Calculated properties

With RPBE, we obtain for Ni1 Pt1 W2 (space group C2/m, No. 12) a density of states within about 0.2 eV of the Fermi level of 0.878 states/eV per atom and a mean Fermi velocity of 4.447 10⁵ m/s.

Calculations on NaBaTiBiO6 (space group F-43m) (-2% uniaxial strain along [001]) with PBE yield an energy relative to the unstrained cell of 4.443 meV/atom and a uniaxial stress, positive in tension of -5.151 GPa.

With PBE, we obtain for As1 In2 Sb1 (space group R3m, No. 160) a volume of 33 Å³ per atom.

With WC, we obtain for Mo1 O2 (space group Fd-3m, No. 227) a density of states within about 0.4 eV of the Fermi level of 0.666 states/eV per atom.

Calculations on MnFeCo3Ni3 (space group P-4m2) with PBEsol yield a formation energy of 0.0 eV per atom.

With GFN1-xTB (tight binding), we obtain for pseudobrookite MgTi2O5 (biaxially strained by +1% in the (001) plane) an energy relative to the unstrained cell of 1.660 meV/atom and a mean in-plane stress, positive in tension of 2.631 GPa.

Calculations on rhombohedral BaTiO3 (space group R3m, No. 160) (uniaxial strain ∥ [0001]: -1.5%) with PBEsol yield an energy relative to the unstrained cell of 2.326 meV/atom and a uniaxial stress, positive in tension of -3.810 GPa.

Calculations on La1 O2 Te1 Ti1 (space group P4/mmm, No. 123) with r2SCAN yield a density of 6.152 g/cm³, a mean distance to the nearest neighbour of 2.380 Å, a lattice constant a of 4.179 Å, a lattice constant c of 5.353 Å and a mean distance from the Te site to its 2 nearest neighbours of 2.677 Å.

With PBEsol, we obtain for CsCl-type CaHg (space group Pm-3m) a volume of 26 Å³ per atom.

Calculations on C5 Ge3 Pb5 Sn3 (space group P3m1, No. 156) with LDA (remark: doubtful: it includes the strain energy of another functional's geometry) yield a formation energy of 1.0 eV per atom.

Calculations on Re1 Si1 Ti1 (space group P-62m, No. 189) (+3% strain along the [0001] axis, no transverse cell relaxation) with r2SCAN yield a density of states within about 0.2 eV of the Fermi level of 0.242 states/eV per atom, an energy relative to the unstrained cell of 13.38 meV/atom and a uniaxial stress, positive in tension of 9.640 GPa.

With MACE-MPA-0 (machine-learned potential), we obtain for C1 N4 Ti3 V2 (space group R-3m, No. 166) (uniaxial strain ∥ [11-20]: +2.4%) an energy relative to the unstrained cell of 4.580 meV/atom and a uniaxial stress, positive in tension of 6.549 GPa.